compound, system, functional, remark, result
the aqueous cleavage of the Si-Si bond of SiH2(SiH3)-SiH3 (a cluster model of silicon) by acid hydrolysis with H3O⁺, "3 further explicit waters, etchant at 1 mol/L, direct path with no adduct", ωB97M-V/C-PCM//B3LYP-D4, "this method missed its lab check; the change with temperature is unreliable; probably too high, as the hydronium must stay beside the bond", log10 of the Eyring rate constant per bond (s⁻¹) at 80 °C and 1 M etchant -16.1; log10 of the Eyring rate constant per bond (s⁻¹) at 160 °C and 1 M etchant -12.5
Ge–O bond cleavage in Ge(GeH₃)₃–OH (germanium cluster model) by H₃PO₄ in aqueous solution, "3 further explicit waters, etchant at 1 mol/L, associative path", LC-ωPBE-D3(BJ)/SMD//B3LYP-D4, "this method missed its lab check; the change with temperature is unreliable; rough, as its top isn't a saddle", log10 of the Eyring rate constant per bond (s⁻¹) at 80 °C and 1 M etchant 4.2; log10 of the Eyring rate constant per bond (s⁻¹) at 160 °C and 1 M etchant 4.0
the aqueous cleavage of the Si-N bond of Si(NH2)3-NHSiH3 (a cluster model of silicon nitride) by HF with H3PO4, "3 further explicit waters, etchant at 1 mol/L, its parts already together, associative path", ωB97M-V/C-PCM//B3LYP-D4, "this method missed its lab check; the change with temperature is unreliable; probably overstates the barrier, as another protonated group would leave first; ωB97M-V's Si-N barriers are far below those from measured etch rates", log10(k_Eyring/s⁻¹) per bond at 80 °C with 1 mol/L pre-associated etchant -2.8; log10(k_Eyring/s⁻¹) per bond at 160 °C with 1 mol/L pre-associated etchant 0.3
the aqueous cleavage of the Ge-S bond of Ge(OH)3-SGeH3 (a cluster model of sulfur-passivated germanium) by F⁻, "3 further explicit waters, etchant at 1 mol/L, associative path", PBE0-D3(BJ)/SMD//B3LYP-D4, this method missed its lab check; the change with temperature is unreliable, log10 of the Eyring rate constant per bond (s⁻¹) at 80 °C and 1 M etchant 4.5
the aqueous oxidation of the Si-H bond of Si(SiH3)(NH2)(OH)-H (a cluster model of silicon with nitrogen) by peracetic acid, "3 further explicit waters, etchant at 1 mol/L, multistep oxidation", ωB97M-V/C-PCM//B3LYP-D4, "this method missed its lab check; the change with temperature is unreliable; probably overstates the barrier, as another protonated group would leave first", log10 of the Eyring rate constant per bond (s⁻¹) at 80 °C and 1 M etchant 3.7
"silicon–oxygen bond rupture in a cluster model of P2O5–SiO2 glass, Si(OH)₃-OPO(OH)₂, on reaction with HF in aqueous media", "3 further explicit waters, etchant at 1 mol/L, associative path", ωB97M-V/C-PCM//B3LYP-D4, this method missed its lab check; the change with temperature is unreliable, log10 of the Eyring rate constant per bond (s⁻¹) at 80 °C and 1 M etchant 6.2
oxidative attack by aqueous peroxyacetic acid on the Ge–H bond of the Ge model cluster Ge(GeH₃)₂F-H, "3 further explicit waters, etchant at 1 mol/L, multistep oxidation", PBE0-D3(BJ)/SMD//B3LYP-D4, "this method missed its lab check; the change with temperature is unreliable; B3LYP-D4 and ωB97M-V disagree, so the saddle may be misplaced; ωB97M-V's barriers for Ge and SiGe are far above those from measured etch rates", log10 of the Eyring rate constant per bond (s⁻¹) at 80 °C and 1 M etchant -3.2
the aqueous cleavage of the Ga-As bond of Ga(OH)2(H2O)-AsH2 (a cluster model of GaAs) by OH⁻, "2 further explicit waters, etchant at 1 mol/L, hydrolysis", LC-ωPBE-D3(BJ)/SMD//B3LYP-D4, "this method missed its lab check; the change with temperature is unreliable; the metal has fewer neighbors than in many solids, so may react far more easily than its film; the metal may hold too few waters; ωB97M-V's barriers on metals are below measured ones", log10 of the Eyring rate constant per bond (s⁻¹) at 80 °C and 1 M etchant -0.9
reaction of H₃PO₄ with B(OH)₂–OB(OH)₂ (model compound for B₂O₃) that cleaves the B–O linkage in aqueous solution, "3 further explicit waters, etchant at 1 mol/L, associative path", ωB97M-V/C-PCM//B3LYP-D4, this method missed its lab check; the change with temperature is unreliable, log10 of the Eyring rate constant per bond (s⁻¹) at 80 °C and 1 M etchant 4.5; log10 of the Eyring rate constant per bond (s⁻¹) at 160 °C and 1 M etchant 4.0
reaction of the HF₂⁻ anion with YCl₂(H₂O)–OY(OH)₂(H₂O) (model compound for Y₂O₃) that cleaves the Y–O linkage in water, "3 further explicit waters, etchant at 1 mol/L, a path on which the metal first binds the new group", ωB97M-V/C-PCM//B3LYP-D4, "this method missed its lab check; the change with temperature is unreliable; the metal has fewer neighbors than in many solids, so may react far more easily than its film; the metal may hold too few waters; ωB97M-V's barriers on metals are below measured ones; forms with a further bridge, which can be much lower, were left out", log10 of the Eyring rate constant per bond (s⁻¹) at 80 °C and 1 M etchant 2.5
HF₂⁻-mediated Si–N bond breaking in the Si(NHSiH₃)(NH₂)₂-NHSiH₃ cluster model of silicon nitride in water, "3 further explicit waters, etchant at 1 mol/L, associative path", LC-ωPBE-D3(BJ)/SMD//B3LYP-D4, "this method missed its lab check; the change with temperature is unreliable; probably overstates the barrier, as another protonated group would leave first; ωB97M-V's Si-N barriers are far below those from measured etch rates", log10 of the Eyring rate constant per bond (s⁻¹) at 80 °C and 1 M etchant 3.9
"F⁻-assisted aqueous reaction Si(NH₂)₃-N(SiH₃)₂ + H2O (Si–N cleavage, silicon nitride cluster model)", "3 further explicit waters, etchant at 1 mol/L, associative path", r²SCAN-D4/SMD//B3LYP-D4, this method missed its lab check; the change with temperature is unreliable; ωB97M-V's Si-N barriers are far below those from measured etch rates, log10 of the Eyring rate constant per bond (s⁻¹) at 80 °C and 1 M etchant -0.1